First-principles data

Calculations on Os on In's site in bixbyite In2O3 (Ia-3) (on the In site with 6 O neighbours at a mean 2.19 Å, net spin 2 μB at charge +3 and 3 μB at charge +2, in a metastable form at charge +2) with DD-r2SCAN (remark: such values missed their lab check) yield a photon energy of vertical emission on electron capture at charge +3, if radiative of 1.06 eV and a Franck-Condon photoionization energy for electron release from charge +2 of 3.27 eV.

With HISS, we obtain for Pt on the Ti site in rutile TiO2 (#136) (net spin 1 μB at charge +1 and 0 μB at charge 0) (remark: depends on the cell's size; the host also self-traps holes; such values missed their lab check) a vertical emission energy for radiative hole capture at charge state 0 of 0.05 eV and a Franck-Condon photoionization energy for hole release from charge +1 of 2.11 eV.

With HISS, we obtain for the Si self-interstitial complexed with a substitutional Pt atom in Si-I (net spin 1 μB at charge +1 and 0 μB at charge 0) (remark: it has rearranged away from the named sites; such values missed their lab check) a photon energy of vertical emission on electron capture at charge +1, if radiative of 1.09 eV, a Franck-Condon photoionization energy for electron release from charge 0 of 1.40 eV and a Franck-Condon photoionization energy for hole release from charge +1 of 0.33 eV.

With r²SCAN, we obtain for N on the O site in polar orthorhombic HfO2 (#29) (on the O site with 4 Hf neighbours at a mean 2.18 Å, net spin 0 μB at charge +5 and 1 μB at charge +4, in a metastable form at charge +4) (remark: it has rearranged away from the named sites; one charge is never the lowest (negative U); an unsure charge correction; a lower structure may be missing; such energies were too low in their lab check) a photon energy of vertical emission on electron capture at charge +5, if radiative of 0.81 eV and a Franck-Condon photoionization energy for hole release from charge +5 of 4.12 eV.

Calculations on C on the O site in ordered Hf0.5Zr0.5O2 (#7) (on the O site with 1 Hf + 2 Zr neighbours at a mean 2.11 Å, net spin 1 μB at charge +1 and 0 μB at charge 0, in a metastable form at charge +1) with HISS (remark: one charge is never the lowest (negative U); the host also self-traps holes; such values missed their lab check) yield a vertical emission energy for radiative hole capture at charge state 0 of 2.49 eV and a Franck-Condon photoionization energy for hole release from charge +1 of 4.80 eV.

With HISS, we obtain for H in an interstitial position complexed with the C self-interstitial in 4H-SiC (#186) (net spin 0 μB at charge +1 and 1 μB at charge 0) (remark: such values missed their lab check) a photon energy of vertical emission on electron capture at charge +1, if radiative of 1.61 eV, a Franck-Condon photoionization energy for electron release from charge 0 of 2.65 eV, a vertical emission energy for radiative hole capture at charge state 0 of 1.03 eV and a Franck-Condon photoionization energy for hole release from charge +1 of 2.07 eV.

Calculations on N on the O site in baddeleyite (ZrO2) (on the O site with 4 Zr neighbours at a mean 2.21 Å, net spin 1 μB at charge 0 and 0 μB at charge -1, in a metastable form at charge 0) with HISS (remark: one charge is never the lowest (negative U); the host also self-traps holes; such values missed their lab check) yield a vertical emission energy for radiative hole capture at charge state -1 of 0.83 eV and a Franck-Condon photoionization energy for hole release from charge 0 of 3.45 eV.

Calculations on H in an interstitial position complexed with F in an interstitial position in wurtzite GaN (net spin 1 μB at charge +1 and 0 μB at charge 0, in a metastable form at charge 0) with r²SCAN (remark: the same atoms are lower as another defect; one charge would lose its carrier to a band; such energies were too low in their lab check) yield a photon energy of vertical emission on electron capture at charge +1, if radiative of 0.49 eV and a Franck-Condon photoionization energy for hole release from charge +1 of 1.88 eV.